Computed values

Crystal & Symmetry & Theory & Result \\
\hline
Na2Sc2Sb2O & I4/mmm & HSE06 with spin-orbit coupling & signed inversion gap at the HSE06 level (positive if normal, negative if inverted) -0.14 eV; HSE06+SOC band gap 0.00 eV; HSE06 topologically non-trivial gap 0.00 eV \\
half-Heusler ScNiBi & F$\bar{4}$3m, no. 216 & HSE06 with spin-orbit coupling & signed inversion gap at the HSE06 level (positive if normal, negative if inverted) 0.96 eV; HSE06+SOC band gap 0.18 eV; HSE06 topologically non-trivial gap 0.00 eV \\
Pb2OSe & P21/m & HSE06 with spin-orbit coupling & signed inversion gap at the HSE06 level (positive if normal, negative if inverted) 1.99 eV; HSE06+SOC band gap 1.69 eV; HSE06 topologically non-trivial gap 0.00 eV \\
chalcopyrite TlCuS$_{2}$ & - & HSE06 with spin-orbit coupling & signed inversion gap at the HSE06 level (positive if normal, negative if inverted) 0.03 eV; HSE06 topologically non-trivial gap 0.00 eV \\